DFT results

Within r²SCAN+rVV10, the reaction C2H2N3* + H2O → triazole + OH* at a full inhibitor layer of 1,2,4-triazole (bound by triazole + OH* → C2H2N3* + H2O; 3.4 per nm²) on non-crystalline SiO<sub>2</sub> with 4.1 surface OH groups per square nanometer (1.45 nm² cell) (remark: one patch of a glass that a learned potential made; the slab has a lower form) is found to have an O–Si bond length of the newly formed bond in the product of 1.62 Å. Within r²SCAN+rVV10, the reaction Si-H* + AcOH → Si-OAc* + H2 (AcOH = acetic acid) on Si(100)-(2×1) with H-Si-Si-H surface dimers (one H per dimer atom) (1.18 nm² cell) is found to have an O–Si bond length of the newly formed bond in the product of 1.71 Å.